Simulation summary

ZnWO₄ in #14, (0 1 0) face, thickness t = 11.7 Å / GAM / ionization energy: 7.2 eV
PtNiZn₃ in #15, (0 0 1) face, thickness t = 4.3 Å / HSE06 (remark: doubtful: it includes the strain energy of another functional's geometry) / surface energy per unit area: 1.2 J m⁻²